Simulation summary

When the (001) surface of orthorhombic TaPd3 intermetallic in #59 (9.7 Å film) is calculated with r2SCAN meta-GGA, the mean distance to the nearest neighbour is 2.685 Å, the distance between the film's outermost nuclei is 7.995 Å and the shortest distance between two atoms is 2.663 Å.
We ran r2SCAN meta-GGA on the (001) tetragonal HgRb2GeSe4 surface in #121 (13.8 Å film) and found that its mean distance to the nearest neighbour is 2.657 Å, its distance between the film's outermost nuclei is 13.61 Å and its shortest distance between two atoms is 2.324 Å.
When the (10-10) surface of Na3Ba3AsSb2 in P-62m (21.6 Å film) is calculated with HSE06 hybrid DFT, the mean distance to the nearest neighbour is 3.260 Å, the distance between the film's outermost nuclei is 20.38 Å and the shortest distance between two atoms is 3.147 Å.
When the (110) monoclinic SnSeTe surface in #12 (7.6 Å film) is calculated with GGA-PBEsol, the mean distance to the nearest neighbour is 2.706 Å, the distance between the film's outermost nuclei is 6.387 Å and the shortest distance between two atoms is 2.631 Å.
When the (010) surface of triclinic RuAgO4 (ruthenium silver oxide) in #2 (4.8 Å film) is calculated with r2SCAN meta-GGA, the mean distance to the nearest neighbour is 1.795 Å, the distance between the film's outermost nuclei is 3.681 Å and the shortest distance between two atoms is 1.399 Å.
When the (11-20) surface of trigonal CaYCu2Ge2 (calcium yttrium copper germanide) in #164 (4.2 Å film) is calculated with r2SCAN meta-GGA, the mean distance to the nearest neighbour is 2.569 Å, the distance between the film's outermost nuclei is 2.816 Å and the shortest distance between two atoms is 2.438 Å.
When the (110) chalcopyrite zinc tin nitride surface (5.0 Å film) is calculated with HSE06 hybrid DFT, the mean distance to the nearest neighbour is 1.958 Å, the distance between the film's outermost nuclei is 3.511 Å and the shortest distance between two atoms is 1.900 Å.
When the (110) surface of monoclinic Sr5Ca2 intermetallic in #12 (10.6 Å film) is calculated with r2SCAN meta-GGA, the mean distance to the nearest neighbour is 4.045 Å, the distance between the film's outermost nuclei is 9.509 Å and the shortest distance between two atoms is 3.905 Å.
When the (110) surface of tetragonal TiCo2Al3 intermetallic in #123 (7.9 Å film) is calculated with r2SCAN meta-GGA, the mean distance to the nearest neighbour is 2.474 Å, the distance between the film's outermost nuclei is 6.077 Å and the shortest distance between two atoms is 2.408 Å.
We ran GGA-PBEsol on the (11-20) surface of rhombohedral CoAuSn6 intermetallic in #148 (12.6 Å film) and found that its mean distance to the nearest neighbour is 2.521 Å, its distance between the film's outermost nuclei is 11.24 Å and its shortest distance between two atoms is 2.367 Å.
We ran r2SCAN meta-GGA on the (110) surface of tetragonal CrMnAl2 intermetallic in #99 (8.2 Å film) and found that its mean distance to the nearest neighbour is 2.381 Å, its distance between the film's outermost nuclei is 6.627 Å and its shortest distance between two atoms is 2.218 Å.
We ran r2SCAN meta-GGA on the (100) surface of Fe3Ni2 in Pmna (8.0 Å film) and found that its mean distance to the nearest neighbour is 2.381 Å, its distance between the film's outermost nuclei is 6.217 Å and its shortest distance between two atoms is 2.313 Å.
When the (11-20) surface of Ca2LuSbO6 in R-3 (8.6 Å film) is calculated with HSE06 hybrid DFT, the mean distance to the nearest neighbour is 2.039 Å, the distance between the film's outermost nuclei is 7.461 Å and the shortest distance between two atoms is 1.896 Å.
When the (001) surface of monoclinic MgGaAs (magnesium gallium arsenide) in #5 (22.5 Å film) is calculated with r2SCAN meta-GGA, the mean distance to the nearest neighbour is 2.558 Å, the distance between the film's outermost nuclei is 19.62 Å and the shortest distance between two atoms is 2.483 Å.
We ran r2SCAN meta-GGA on the (001) surface of monoclinic MgHf2S4 (magnesium hafnium sulfide) in #12 (11.0 Å film) and found that its mean distance to the nearest neighbour is 2.442 Å, its distance between the film's outermost nuclei is 10.54 Å and its shortest distance between two atoms is 2.290 Å.
When the (100) surface of orthorhombic CaAu2Zn5 intermetallic in #71 (9.5 Å film) is calculated with r2SCAN meta-GGA, the mean distance to the nearest neighbour is 2.626 Å, the distance between the film's outermost nuclei is 7.607 Å and the shortest distance between two atoms is 2.545 Å.